| Compound | Symmetry | Case | Functional | Remark | Result |
|---|---|---|---|---|---|
| zinc-blende CdTe | F-43m | La on Cd's site | DD-RSH-CAM | - | distance from the La atom to its nearest neighbour, Te (charge +1) 3.04 Å; displacement of the La atom from the lattice site (charge +1) 0.17 Å |
| Ni₃Si | #221 | Ca substituting for Ni | RPBE on r2SCAN geometries | not checked against measurements | solution energy (against bulk Ca and bulk Ni) 2.87 eV |
| Rh(111) surface, no adsorbates or surface termination groups | - | reaction WCl4* → WCl3* + Cl* (further dissociation; following WCl5 → WCl4* + Cl*; the grafted W is bonded to four Rh of the surface), surface supercell of 0.99 nm² | rev-vdW-DF2//r2SCAN+rVV10 | not checked against measurements; its electronic state is in doubt; r2SCAN+rVV10's magnetism here may be an artefact | activation barrier 0.21 eV |
| elementary step CCHCHCHC* → CCHCHCC* + H* over Al/Ir-terminated IrAl(110) with 15.6 Al adatoms per nm² | - | A = 1.02 nm² | rev-vdW-DF2 | the surface itself rearranges | C-H distance in the transition state (breaking bond) 1.59 Å; magnitude of the transition state's imaginary frequency (rigid slab) 1023 cm-1; zero-point correction to the forward barrier -0.21 eV |
| N vacancy near the interface of Si₃N₄ on polar Al₀.₂₅Ga₀.₇₅N surfaces | - | 3.9 Å into the Al0.25Ga0.75N from interface 1, the metal face, (0001), of Al0.25Ga0.75N against Si3N4, total charge +1, reaction: the N vacancy + H2 → 2 H on its cations | r²SCAN | one path at one site in one model; not checked against measurements | forward barrier 0.15 eV; reverse barrier 2.34 eV; reaction energy (final less initial state) -2.19 eV |
| aqueous conversion of [TaO(C2H3O2)2(OH)2(H2O)]⁻ (distorted octahedral, singlet, ligand bound by 2 carboxyl O) to [Ta(C2H3O2)2(OH)4]⁻ (octahedral, singlet, ligand bound by 2 carboxyl O) | - | balanced by liquid water; ligand, in any protonation state: acetate | LC-ωPBE-D3(BJ)/SMD//B3LYP-D4 with no outer waters | not checked against measurements | standard Gibbs energy change at 25 °C -1.9 kJ/mol |
| Ga-Zn-O in the amorphous phase (Ga:Zn at. ratio 5:1) | - | Ga atom (bonded to 4 O; 3.74 Å from the defect) at interstitial H (charge +1; as a hydroxyl; nearest metals Ga at 2.4 Å, Ga at 2.5 Å, Ga at 2.9 Å, Ga at 3.1 Å and Zn at 3.3 Å) | r²SCAN | such values missed their lab check; a learned potential made the glass; the sign means little, as η is near 1 | quadrupole coupling C_Q of ⁷¹Ga -7.6 MHz; field-gradient asymmetry η 0.90 |
| CH₃C(CH₂)(CH₃)NH₂(ads) → CH₃C(CH)(CH₃)NH₂(ads) + H(ads) on the W(110) surface | - | - | RPBE//rev-vdW-DF2 | not checked against measurements | reaction energy (each species adsorbed separately) -0.62 eV |
| wurtzite AlN | P63mc | C on N's site next to Ga on Al's site, in its lowest form at each charge | r²SCAN | its two charges lie on unlike sites or axes; not checked against measurements | transition level above valence band (0/-1) 1.20 eV; pressure coefficient of the transition level's height above the valence band (0/-1) 4 meV/GPa; pressure coefficient of the transition level's depth below the conduction band (0/-1) 38 meV/GPa |
| α-Ga₂O₃ (R-3c) with 1.56 % of the Ga atoms substituted by Hf, i.e. 6.5×10²⁰ Hf per cm³ | - | without spin-orbit coupling, periodic arrangement of neutral dopant atoms, undoped bulk r2SCAN cell dimensions | TASK on r2SCAN geometries | not checked against measurements | band velocity relative to the undoped band's (corrected for the array's band folding, at the Fermi surface) 0.99; spectral weight kept by the unfolded band (at the Fermi surface) 99 %; share of the band on Hf (at the Fermi surface) 0.3 %; share of the band on the replaced atom before doping (at the Fermi surface) 0.9 % |
| CuAl2 | I4/mcm | free-standing 0.8 nm thick (100) film, 8 atomic layers, both faces Al-terminated and cut 1.09 Å above the next Al layer, with 3.5 O atoms/nm² adsorbed in an ordered layer on the top face, 300 K, current along [001] | RPBE on rescaled r2SCAN geometries | not checked against measurements; partly reconstructed from the ideal cut | ballistic conductance per width (Fermi level shifted by -0.2 eV) 5.71 G₀/nm; ballistic conductance per width (Fermi level shifted by -0.1 eV) 4.78 G₀/nm; ballistic conductance per width (Fermi level shifted by +0.1 eV) 5.09 G₀/nm; ballistic conductance per width (Fermi level shifted by +0.2 eV) 4.85 G₀/nm |
| Mg on Hf's site near the interface of monoclinic HfO2(001) on amorphous SiO2 | - | in monoclinic HfO₂, 1.2 Å from interface 2, at a 7-O coordinated site | HSE06 | one site in one model; involves a charge at which the stack's own anions bond to each other; this method missed its lab check | transition level above valence band of monoclinic HfO2 (+2/0) 1.37 eV; transition level below conduction band of monoclinic HfO2 (+2/0) 4.31 eV; transition level above valence band of amorphous SiO2 (+2/0) 1.98 eV; transition level below conduction band of amorphous SiO2 (+2/0) 5.49 eV; transition level above valence band of monoclinic HfO2 (0/-1) 1.74 eV; transition level below conduction band of monoclinic HfO2 (0/-1) 3.95 eV |
| the aqueous cleavage of the Si-O bond of Si(CH2NH2)(OH)2-OSiH3 (a cluster model of a low-k film or a silane's monolayer) by F⁻ | - | 3 further explicit waters, etchant at 1 mol/L, associative path | PBE0-D3(BJ)/SMD//B3LYP-D4 | this method missed its lab check; the change with temperature is unreliable | log10 of the Eyring rate per bond in s⁻¹ (80 °C, 1 mol/L of etchant) 2.7 |
| cubic Sc2O3 | Ia-3 | N on O's site next to a vacancy of Sc, charge +4, C1 symmetry, local vibrational mode: the highest of 5 found about its light atoms | r²SCAN | its lab check passed, but had no case like this | harmonic wavenumber 1499 cm-1; harmonic wavenumber (¹⁵N in place of ¹⁴N at the defect's N) 1464 cm-1; harmonic wavenumber (¹⁸O in place of ¹⁶O at an O 1.23 Å from the defect's N) 1484 cm-1 |
| Si₃H₈* → SiH₃SiH₂SiH₂* + H* on the Sc/Si-terminated ScSi(010) surface (lattice constants c < a < b) | - | - | rev-vdW-DF2 | not checked against measurements; an adsorbate has partly split | reaction energy (each species adsorbed separately) -0.30 eV |
| interstitial In near the interface of amorphous HfO2 on amorphous In3GaZn2O8 | - | 0.5 Å into the amorphous HfO2 from interface 1, bonded to 5 O at charge +3, bonded to 5 O + 1 Zn at charge +1 | HSE06 | one site in one model; the defect moves or rebonds away from this site; this method missed its lab check | isotropic Zn-67 hyperfine coupling of the atom with the most spin (charge state +2) 334.9 MHz |